- bare Mo(110), C atom (in CH3In; bonded to 3 H and In) of reacted InMe3 (split into CH3In (on Mo) and 2 × CH3 (on Mo)), coverage 0.89 per nm²: r2SCAN+rVV10 (remark: other products may be lower) C–H bond length 1.09 Å, C–In bond length 2.16 Å, vertical offset Δz from the highest non-H atom of the pre-adsorption surface 4.4 Å
- α-quartz SiO2(0001) with 9.7 geminal silanols per nm², C atom (in C12H33HfN4; bonded to 3 H and C; C-C 1.51 Å) of reacted Hf(NEtMe)4 (turned into C12H33HfN4 (with H from the slab, on O)), coverage 0.70 per nm²: r2SCAN+rVV10 (remark: other products may be lower) C–H bond length 1.09 Å, vertical offset Δz from the highest non-H atom of the pre-adsorption surface 3.5 Å
- clean Ru(0001) surface, C atom (in CH3Cl2Si; bonded to 3 H and Si) of reacted SiMeCl3 (split into CH3Cl2Si (on Ru) and Cl (on Ru)), surface concentration Γ = 0.99 nm⁻²: r2SCAN+rVV10 (remark: other products may be lower) C–H bond length 1.09 Å, C–Si bond length 1.86 Å, vertical offset Δz from the highest non-H atom of the pre-adsorption surface 3.8 Å
- bare NiAl(110), C atom (bonded to 3 H and N; one of 2 alike) of intact adsorbed HNMe2, coverage 1.08 per nm²: r2SCAN+rVV10 C–H bond length 1.09 Å, C–N bond length 1.48 Å, vertical offset Δz from the highest non-H atom of the pre-adsorption surface 3.0 Å